First-principles data

With HSE, we obtain for a randomly mixed alloy of Zn₀.₈₇₅Mg₀.₁₂₅V₂O₄ (space group I4₁/a) a computed band gap of 2.78 eV.